Computed values

BLYP+U run on SrHfV2O8 (space group C2/m), +1.5% uniaxial strain along [001], other dimensions held finished: theoretical Eg^dir = 3.433 eV
hybrid DFT (HSE06) run on ThTeF2 (space group Pmmn), -1.6% strain applied along the [001] axis finished: theoretical Eg^dir = 2.148 eV, strain energy Es = 1.314 meV per atom, tension-positive uniaxial stress = -1.359 GPa
DFT (r2SCAN) run on SnS2 (space group Fd-3m), -1.2% uniaxial strain along [001] finished: theoretical Eg^dir = 1.523 eV; vs experiment: unstrained SnS2 (CdI2 type, P-3m1): smallest direct gap 2.88 eV (single crystal, forbidden direct transitions, optical absorption)
HSE06+D3(BJ) run on CdGa2SiO6 (space group P-3m1) finished: theoretical Eg^dir = 2.092 eV